Simulation summary

DFT (r2SCAN) gives Sr2Pd4ZnAs3 in P-4m2 a field gradient Vzz (Sr) of 0.55 ×10²¹ V/m², a field gradient's asymmetry (Sr) of 0.13, a quadrupole coupling size (Sr) of 4.03 MHz, a highest NQR line (Sr) of 0.671 MHz, a field gradient Vzz (Zn) of 2.51 ×10²¹ V/m² and a field gradient's asymmetry (Zn) of 0.00.